First-principles data

| Formula | Space group | Theory | Cell volume per atom [A^3/atom] |
|---|---|---|---|
| Cu7Au | Fm-3m | AM05 | 12.2 |
| CdMgSi2Sb4 | I-4 | GGA-PBEsol | 29.8 |